1. the reaction SiIN(C(CH3)(NCH3))(CH3)* → SiN(C(CH3)(NCH3))(CH3)* + I* on Co/Si-terminated CoSi2(110): RPBE//rev-vdW-DF2 (remark: the barrier may be too low, as DFT didn't follow the whole path) activation energy (E<sub>a</sub>) relative to the adsorbed reactant state 0.51 eV
2. As on W's site in free-standing monolayer 2H-WS2: HSE06 hybrid DFT (remark: such values missed their lab check) donor level (+/0) above E<sub>v</sub> 0.17 eV, donor level (+/0) below E<sub>c</sub> 2.20 eV, absolute (+1/0) transition level (vacuum level = 0) -5.95 eV, acceptor level (0/-) above E<sub>v</sub> 1.24 eV, acceptor level (0/-) below E<sub>c</sub> 1.12 eV, absolute (0/-1) transition level (vacuum level = 0) -4.88 eV